Crystal	Case	Functional	Remark	Result
hydroxylated monoclinic HfO2(-111), with 2.3 terminal OH and 2.3 bridging OH per nm²	surface O atom (bonded to 3 Hf; 1.7 Å below the surface's top heavy atom; one of 3 alike)	HSE06 ΔSCF on r2SCAN+rVV10 geometries	its lab check passed, but had no case like this	O 1s BE (vs. E_vac, one-point calibration to experiment) 535.10 eV; binding energy offset of the oxygen 1s photoemission peak from the substrate's own peak -0.09 eV
OH-terminated α-cristobalite SiO2(101) bearing 4.9 single Si–OH groups per square nanometer	surface O atom (bonded to H and Si, and to Sn of the adsorbate; donating an H bond to O; level with the adsorbate-free surface's top heavy atom) beside intact adsorbed SnCl4, coverage 0.61 per nm²	PBEsol ΔSCF on r2SCAN+rVV10 geometries	its lab check passed, but had no case like this	O 1s core-electron binding energy (CEBE) from the adsorbate-free substrate's vacuum level on a scale anchored to one measured line 538.88 eV; binding energy offset of the oxygen 1s photoemission peak from the substrate's own peak 0.94 eV